[r2SCAN+rVV10] amorphous InGaZnO4, reaction In-O + H2O → In-OH + H-O of one molecule with one In-O bond, at one 2.09 Å bond picked as typical, with the attacked In bonded to 5 O, and the leaving O to 1 Ga, 1 Zn and 1 In at angles of 102° and 137° to the bond, at the transition state (remark: a learned potential made the glass; other bonds change too; the attacked bond doesn't fully break): Bader charge of the attacked In = 1.94 e, Bader charge of the leaving O = -1.33 e, Bader charge of the molecule's O = -1.30 e, Bader charge of the transferred H = 0.63 e
[r2SCAN+rVV10] vitreous In₂O₃, reaction In-O + HF → In-F + H-O of one molecule with one In-O bond, at one 2.05 Å bond picked for a low product, with the attacked In bonded to 5 O, and the leaving O to 3 In at angles of 100° and 141° to the bond, in the product (remark: a learned potential made the glass; other bonds change too; the molecule falls apart with no barrier; the attacked bond doesn't fully break): Bader charge of the attacked In = 1.97 e, Bader charge of the leaving O = -1.32 e, Bader charge of the molecule's F = -0.81 e, Bader charge of the transferred H = 0.64 e